Computed values

Compound & Case & Functional & Remark & Mean V nearest-neighbour bond length [angstrom] & Shortest V nearest-neighbor distance [angstrom] & Longest V nearest-neighbor bond length [angstrom] & Displacement of the V atom from its ideal lattice site [angstrom] & Total magnetic moment per dopant [Bohr magnetons] & Average first-nearest-neighbor (1NN) distance at the host site prior to substitution [angstrom] \\
\hline
V-doped 4H-SiC (P6₃mc, 1.56% of Si sites substituted, 7.6×10²⁰ cm⁻³) & periodic array of neutral dopants, site beside 4 C (quasi-cubic), at the undoped r2SCAN lattice, site symmetry m & DFT-r2SCAN & not checked against measurements; another form is close in energy, and other methods may prefer it & 1.972 & 1.958 & 1.993 & 0.05 & 1 & 1.885 \\